First-principles data

At the r2SCAN meta-GGA level, monoclinic Au2 Pd8 Sn1 (space group C2/m) shows an intraband plasma frequency of 4.08 eV, a Fermi-surface rms average of vF of 3.91 ×10⁵ m/s, a resistivity–mean free path product (ρλ) of 14.4 ×10⁻¹⁶ Ω m², a smallest principal plasma frequency of 3.74 eV, a maximum plasma frequency of 4.52 eV and a ρλ along the most favorable axis of 12.6 ×10⁻¹⁶ Ω m². According to r2SCAN meta-GGA, orthorhombic Co3 Zn5 (space group Fmmm) has an intraband plasma frequency of 2.58 eV, a Fermi-surface rms average of vF of 2.71 ×10⁵ m/s, a resistivity–mean free path product (ρλ) of 22.3 ×10⁻¹⁶ Ω m², a smallest principal plasma frequency of 2.22 eV, a maximum plasma frequency of 2.87 eV and a ρλ along the most favorable axis of 19.4 ×10⁻¹⁶ Ω m². At the r2SCAN meta-GGA level, ScNiP (space group P21/m) shows an intraband plasma frequency of 1.33 eV, a Fermi-surface rms average of vF of 2.21 ×10⁵ m/s, a resistivity–mean free path product (ρλ) of 66.3 ×10⁻¹⁶ Ω m², a smallest principal plasma frequency of 0.96 eV, a maximum plasma frequency of 1.64 eV and a ρλ along the most favorable axis of 42.4 ×10⁻¹⁶ Ω m². According to r2SCAN meta-GGA, rhombohedral Ga1 Hf3 Ru4 (space group R-3m) has an intraband plasma frequency of 4.03 eV, a Fermi-surface rms average of vF of 4.87 ×10⁵ m/s, a resistivity–mean free path product (ρλ) of 16.1 ×10⁻¹⁶ Ω m², a smallest principal plasma frequency of 3.95 eV, a maximum plasma frequency of 4.18 eV and a ρλ along the most favorable axis of 14.9 ×10⁻¹⁶ Ω m². According to r2SCAN+rVV10, RbAm2SbS8 (space group Cm) has an intraband plasma frequency of 0.68 eV, a Fermi-surface rms average of vF of 1.17 ×10⁵ m/s, a resistivity–mean free path product (ρλ) of 142 ×10⁻¹⁶ Ω m², a smallest principal plasma frequency of 0.35 eV, a maximum plasma frequency of 0.84 eV and a ρλ along the most favorable axis of 96.6 ×10⁻¹⁶ Ω m². At the r2SCAN meta-GGA level, Ca5AuGa2 (space group I4/mcm) shows an intraband plasma frequency of 2.37 eV, a Fermi-surface rms average of vF of 3.04 ×10⁵ m/s, a resistivity–mean free path product (ρλ) of 29.0 ×10⁻¹⁶ Ω m², a smallest principal plasma frequency of 2.34 eV, a maximum plasma frequency of 2.42 eV and a ρλ along the most favorable axis of 27.9 ×10⁻¹⁶ Ω m². According to r2SCAN meta-GGA, hexagonal La1 Rh6 Sb1 Si3 (space group P-6m2) has an intraband plasma frequency of 3.34 eV, a Fermi-surface rms average of vF of 3.95 ×10⁵ m/s, a resistivity–mean free path product (ρλ) of 19.3 ×10⁻¹⁶ Ω m², a smallest principal plasma frequency of 3.04 eV, a maximum plasma frequency of 3.87 eV and a ρλ along the most favorable axis of 14.1 ×10⁻¹⁶ Ω m². At the r2SCAN meta-GGA level, VRh6Ge (space group P4/mmm) shows an intraband plasma frequency of 4.73 eV, a Fermi-surface rms average of vF of 4.43 ×10⁵ m/s, a resistivity–mean free path product (ρλ) of 10.2 ×10⁻¹⁶ Ω m², a smallest principal plasma frequency of 4.71 eV, a maximum plasma frequency of 4.78 eV and a ρλ along the most favorable axis of 9.78 ×10⁻¹⁶ Ω m².